First-principles data

## monoclinic NaSn<sub>2</sub>SbBr<sub>8</sub> (space group P2/m, No. 10)
r²SCAN+rVV10 shifted to the HSE06 gap results
long-wavelength limit of the optical refractive index n<sub>∞</sub>: 2.34
high-frequency relative permittivity: 5.50
refractive index at 589 nm: 2.63
Δn (long-wavelength limit): 0.098
Δn at 589 nm: 0.243
E<sub>onset</sub> (direct absorption, α = 1/μm): 2.56 eV

## BaRhSi (space group P4/nmm)
r²SCAN+rVV10 results
formation energy per atom: -0.84 eV per atom

## cubic VFeSb
r²SCAN results
Fermi-level DOS projected onto V 3d orbitals (per eV per V atom): 0.18
Fermi-level DOS projected onto Fe 3d orbitals (per eV per Fe atom): 0.39
Fermi-level DOS projected onto Sb 5s orbitals (per eV per Sb atom): 0.003
Fermi-level DOS projected onto Sb 5p orbitals (per eV per Sb atom): 0.026

## CuAlCl4 (space group P-42c)
r²SCAN results
mean Bader atomic volume of copper: 15.1 Å3
mean Bader atomic volume of aluminum: 4.6 Å3
mean Bader atomic volume of chlorine: 32.0 Å3

## monoclinic Ba<sub>2</sub>Mg<sub>6</sub>In (space group C2/m, No. 12)
r²SCAN results
ħω_p: 3.31 eV
v<sub>F</sub>,rms: 4.81 ×10⁵ m/s
product of electrical resistivity ρ and carrier mean free path λ: 23.4 ×10⁻¹⁶ Ω m²
smallest intraband plasma frequency: 3.21 eV
largest principal plasma frequency: 3.43 eV
best-axis ρλ: 21.2 ×10⁻¹⁶ Ω m²

## tetragonal MgHf<sub>4</sub>Ir<sub>5</sub> (space group P4/mmm, No. 123), recoil-free γ-ray resonance absorption by iridium-193
r²SCAN results
site-averaged isomer shift δ<sub>IS</sub> (rel. to Ir metal): 1.07 mm/s

## triclinic C<sub>11</sub>H<sub>12</sub>ClFN<sub>2</sub>O<sub>2</sub> (space group P-1, No. 2)
r²SCAN+rVV10 results
elastic tensor component C<sub>24</sub>: -2.0 GPa
elastic tensor component C<sub>25</sub>: 3.4 GPa
elastic tensor component C<sub>26</sub>: -10.3 GPa
elastic tensor component C<sub>34</sub>: 0.4 GPa
elastic tensor component C<sub>35</sub>: 8.0 GPa
elastic tensor component C<sub>36</sub>: -0.9 GPa

## triclinic C<sub>20</sub>H<sub>30</sub>N<sub>10</sub>P<sub>2</sub>PtS<sub>2</sub> (space group P-1, No. 2)
r²SCAN+rVV10 results
elastic tensor component C<sub>11</sub>: 22.5 GPa
elastic tensor component C<sub>12</sub>: 10.2 GPa
elastic tensor component C<sub>13</sub>: 6.8 GPa
elastic tensor component C<sub>22</sub>: 19.3 GPa
elastic tensor component C<sub>23</sub>: 14.1 GPa
elastic tensor component C<sub>33</sub>: 21.1 GPa

## monoclinic LiMnPaO<sub>5</sub> (space group C2/c, No. 15)
r²SCAN+U results
net magnetic moment μ: 0.38 μ_B/atom

## tetragonal ordered ScMg<sub>0.2</sub>Zn<sub>0.8</sub> (space group P4/mmm, No. 123)
r²SCAN results
mean Bader atomic volume of scandium: 13.3 Å3
mean Bader atomic volume of magnesium: 23.8 Å3
mean Bader atomic volume of zinc: 26.0 Å3

## SrAl2S4 (space group Cccm)
r²SCAN shifted to the HSE06 gap results
long-wavelength limit of the optical refractive index n<sub>∞</sub>: 2.07
high-frequency relative permittivity: 4.31
refractive index at 589 nm: 2.13
Δn (long-wavelength limit): 0.060
Δn at 589 nm: 0.066
Abbe number: 27

## Y2Zr2O7 (space group C2/m)
r²SCAN results
incompressibility K: 90.6 GPa

## monoclinic AcCoSbO<sub>6</sub> (space group C2, No. 5)
r²SCAN+U results
m<sub>e</sub>* (DOS): 11 m₀
electron effective density of states (Nc) at 300 K: 9.7e+20 per cm³
energy separation to the next conduction band of the same spin: 0.09 eV
hole eff. mass: 5.3 m₀
density of states effective mass of holes: 5.3 m₀
effective DOS N<sub>v</sub> (T = 300 K): 3e+20 per cm³

## Ti2Ni2Ag (space group P4/mbm)
r²SCAN results
imaginary dielectric function ε<sub>2</sub> (interband only) at 0.5 eV: 62
imaginary dielectric function ε<sub>2</sub> (interband only) at 0.75 eV: 49
imaginary dielectric function ε<sub>2</sub> (interband only) at 1 eV: 33
imaginary dielectric function ε<sub>2</sub> (interband only) at 1.25 eV: 21
imaginary dielectric function ε<sub>2</sub> (interband only) at 1.5 eV: 23
imaginary dielectric function ε<sub>2</sub> (interband only) at 2 eV: 24

## rhombohedral Sr<sub>3</sub>NiPtO<sub>6</sub> (space group R-3c, No. 167)
r²SCAN+U shifted to the HSE06 gap results
E<sub>onset</sub> (direct absorption, α = 1/μm): 4.36 eV
calculated absorption onset energy minus bandgap: 0.17 eV
E<sub>onset</sub> (direct absorption, α = 10/μm): 4.90 eV
direct-transition absorption coefficient α(589 nm): 0.00 per μm
limiting efficiency of a 0.5-micrometre-thick solar cell based on the direct absorption spectrum: 0.0 %

## tetragonal YAg<sub>2</sub>Ga<sub>2</sub> (space group I4/mmm, No. 139)
r²SCAN results
calculated electronic band gap: 0.00 eV

## tetragonal LaAl<sub>3</sub>Ge (space group I4mm, No. 107)
r²SCAN results
formation energy per atom: -0.43 eV per atom

## tetragonal La<sub>2</sub>RhPt<sub>3</sub>As<sub>4</sub> (space group P-4m2, No. 115)
r²SCAN results
formation energy per atom: -1.03 eV per atom

## tetragonal Cs<sub>2</sub>UTeI<sub>5</sub> (space group I4mm, No. 107)
r²SCAN+U results
m<sub>e</sub>* (DOS): 6.6 m₀
electron effective density of states (Nc) at 300 K: 4.2e+20 per cm³
energy separation to the next conduction band of the same spin: 0.00 eV
hole eff. mass: 1.6 m₀
density of states effective mass of holes: 2.9 m₀
effective DOS N<sub>v</sub> (T = 300 K): 1.2e+20 per cm³

## monoclinic K<sub>2</sub>SnI<sub>2</sub>Br<sub>2</sub> (space group C2/m, No. 12)
r²SCAN+rVV10 results
calculated electronic band gap: 2.40 eV

## monoclinic Cd<sub>2</sub>OS (space group Cm, No. 8)
r²SCAN results
average Bader charge of Cd: 1.07 e
average Bader charge of O: -1.20 e
average Bader charge of S: -0.95 e

## rhombohedral Te<sub>4</sub>O<sub>9</sub> (space group R-3, No. 148)
r²SCAN+rVV10 results
average Bader charge of Te: 2.75 e
average Bader charge of O: -1.22 e

## AgCrI4 (space group C2/m)
HSE results
calculated minimum vertical gap between the valence and conduction bands: 0.83 eV

## C18H15ClN2 (space group P-1)
r²SCAN+rVV10 results
formation energy per atom: -0.02 eV per atom